crystal	symmetry	system	method	result
β-Mg3As2	P-3m1	-	GGA-PBEsol	bulk modulus 58 GPa
Cs5Sr2As3	I4/mmm	-0.75% biaxial strain in the (100) plane	WC	theoretical smallest direct gap 0.418 eV